{"formula": "conversion of the ring species cyclo[CH2CH2CH2CH2CHCH]* to cyclo[CH2CH2CH2CHCHCH]* with release of H* onto Mo(111)", "xc": "r2SCAN+rVV10//rev-vdW-DF2", "remark": "the same calculation in rev-vdW-DF2 missed its lab check", "activation barrier relative to the adsorbed reactant [eV]": 0.30, "transition-state energy referenced to the vapor-phase reactant [eV]": -1.62}